PBE+rVV10L gives Ag (Fm-3m) a bulk modulus of 101 GPa. Measurements on Ag (Fm-3m) find a bulk modulus of 103.6 GPa (single crystal, from (C11+2C12)/3, ultrasonic).
r2SCAN gives ScHgF4 (R-3m, rhombohedral) a volume of 14.1 Å³/atom.
PBE gives Na2Mn2AsBi (P4mm, tetragonal) a theoretical band gap of 0.00 eV.
PET-OMat-S (machine-learned potential) predicts that NbZrO4 (P4/mmm, tetragonal) (+2.4% axial strain in the [001] direction) has a volume of 11.1 Å³/atom.
HSE06 gives GaInB2N4 (P3m1, trigonal) a theoretical band gap of 2.02 eV.
PBEsol predicts that TaHfSi (Pnma, orthorhombic) has a density of 12.46 g/cm³, a mean distance to the nearest neighbour of 2.628 Å, a lattice constant a of 6.914 Å, a lattice constant b of 3.572 Å, a lattice constant c of 8.363 Å and a mean distance from the Ta site to its 6 nearest neighbours of 2.668 Å.
r2SCAN gives CoAl (Pm-3m) (on the lattice of IrAl) a density of states within about 0.2 eV of the Fermi level of 0.575 states/eV per atom, a mean Fermi velocity of 4.545 10⁵ m/s and a largest spin moment on one atom of 0.630 μB.
LDA gives SnAlMn (P4/nmm, tetragonal) a magnetic moment of 0.56 μB/atom.